bismuthinite (Bi2S3) (space group Pnma) by DFT (r2SCAN) (remark: of the electrons alone, at long wavelengths) -> refractive index 3.31, birefringence 0.644
h-yttrium indium oxide by DFT-PBE (remark: of the electrons alone, at long wavelengths) -> refractive index 2.11, birefringence 0.0471
cubic perovskite rubidium manganese trifluoride, r2SCAN+rVV10 optimized structure by hybrid DFT (HSE06) (remark: on the structure from r²SCAN+rVV10, of the electrons alone, at long wavelengths) -> refractive index 1.51, birefringence 0.000; vs observed: refractive index = 1.483
Li2TiGeO5 (space group P4/nmm), on the r2SCAN structure by hybrid DFT (HSE06) (remark: on the structure from r²SCAN, of the electrons alone, at long wavelengths) -> refractive index 1.82, birefringence 0.0564
tetragonal scheelite BVO (space group No. 88) by DFT (r2SCAN) (remark: of the electrons alone, at long wavelengths) -> refractive index 2.54, birefringence 0.201; vs observed: BiVO4 (phase not stated): refractive index = 2.45 (single crystal, at 670 nm, mean refractive index)
K2Mo3O10 (space group C2/c) by RPBE (remark: it relaxed far from the starting structure; of the electrons alone, at long wavelengths) -> refractive index 1.69, birefringence 0.104
1T-tin(IV) sulfide, r2SCAN+rVV10 optimized structure by r²SCAN+rVV10 with independent particles and HSE06's gap, at long wavelengths -> refractive index 2.64, birefringence 0.122; vs observed: refractive index = 2.16 (along c), size of the birefringence = 0.69 (CdI2 type, single crystal, at 690 nm)
1:2 ordered perovskite barium magnesium tantalate by DFT-PBEsol (remark: of the electrons alone, at long wavelengths) -> refractive index 2.16, birefringence 0.0263